{"compound": "gas-phase reaction Nb(OiPr)5 → Nb(OiPr)4 + OiPr", "method": "PBE0-D3(BJ)", "d(Nb-O) to the leaving ligand in the reactant [angstrom]": 1.918, "total Wiberg-Mayer bond order to the dissociating ligand": 0.87, "compliance-based force constant of the bond that breaks [N/m]": 294, "Bader charge of the leaving ligand in the reactant [e]": -0.59, "vertical bond dissociation energy, electronic energy only [kJ mol⁻¹]": 453}